Simulation summary

We ran r2SCAN on ZnCN$_{2}$ (space group R$\bar{3}$m) and found that its mean phonon thermal conductivity κ$_{ph}$ at a temperature of 300 K is 5.151 W/(m K), its lattice thermal conductivity κ$_{⊥}$ (normal to c) at room temperature is 4.237 W/(m K), its lattice thermal conductivity parallel to c (300 K) is 6.979 W/(m K) and its lattice thermal conductivity (κ$_{xx}$ + κ$_{yy}$ + κ$_{zz}$)/3 at room temperature with one isotope per element is 5.185 W/(m K).
We ran PET-OMat-S+D3(BJ) (machine-learned potential) on Cd$_{3}$Se$_{2}$S (space group Cmc2$_{1}$) and found that its mean phonon thermal conductivity κ$_{ph}$ at a temperature of 300 K is 5.188 W/(m K) and its lattice thermal conductivity (κ$_{xx}$ + κ$_{yy}$ + κ$_{zz}$)/3 at room temperature with one isotope per element is 5.321 W/(m K).
We ran PET-OMAD-S (machine-learned potential) on In5AlN6 (space group P3m1) and found that its mean phonon thermal conductivity κ$_{ph}$ at a temperature of 300 K is 44.84 W/(m K), its lattice thermal conductivity κ$_{⊥}$ (normal to c) at room temperature is 50.67 W/(m K), its lattice thermal conductivity parallel to c (300 K) is 33.19 W/(m K) and its lattice thermal conductivity (κ$_{xx}$ + κ$_{yy}$ + κ$_{zz}$)/3 at room temperature with one isotope per element is 45.13 W/(m K).
When MgZrN$_{2}$ (space group Pnma) is calculated with PET-OMat-S (machine-learned potential), the mean phonon thermal conductivity κ$_{ph}$ at a temperature of 300 K is 20.86 W/(m K) and the lattice thermal conductivity (κ$_{xx}$ + κ$_{yy}$ + κ$_{zz}$)/3 at room temperature with one isotope per element is 21.51 W/(m K).
We ran PET-MAD-S 1.6+D3(BJ) (machine-learned potential) on InGaAlN3 (space group P3m1) (at 5 GPa) and found that its mean phonon thermal conductivity κ$_{ph}$ at a temperature of 300 K is 77.05 W/(m K), its lattice thermal conductivity κ$_{⊥}$ (normal to c) at room temperature is 91.00 W/(m K), its lattice thermal conductivity parallel to c (300 K) is 49.15 W/(m K) and its lattice thermal conductivity (κ$_{xx}$ + κ$_{yy}$ + κ$_{zz}$)/3 at room temperature with one isotope per element is 79.57 W/(m K).
When HfSeS (space group P2/m) is calculated with rVV10 (remark: doubtful: two programs disagree under rVV10), the mean phonon thermal conductivity κ$_{ph}$ at a temperature of 300 K is 6.389 W/(m K) and the lattice thermal conductivity (κ$_{xx}$ + κ$_{yy}$ + κ$_{zz}$)/3 at room temperature with one isotope per element is 6.427 W/(m K).
We ran r2SCAN on tetragonal PbTiO3 (space group P4mm) (+2% biaxial strain in the (110) plane) (remark: doubtful) and found that its mean phonon thermal conductivity κ$_{ph}$ at a temperature of 300 K is 4.785 W/(m K) and its lattice thermal conductivity (κ$_{xx}$ + κ$_{yy}$ + κ$_{zz}$)/3 at room temperature with one isotope per element is 4.797 W/(m K). Measurements on unstrained PbTiO3 (P4mm) find a thermal conductivity of 2 W/(m K) (single crystal).
We ran PET-OMAD-S+D3(BJ) (machine-learned potential) on AlSiCN (space group P3m1) (+3% biaxial strain in the (11-20) plane) and found that its mean phonon thermal conductivity κ$_{ph}$ at a temperature of 300 K is 213.2 W/(m K), its lattice thermal conductivity κ$_{⊥}$ (normal to c) at room temperature is 239.5 W/(m K), its lattice thermal conductivity parallel to c (300 K) is 160.7 W/(m K) and its lattice thermal conductivity (κ$_{xx}$ + κ$_{yy}$ + κ$_{zz}$)/3 at room temperature with one isotope per element is 219.3 W/(m K).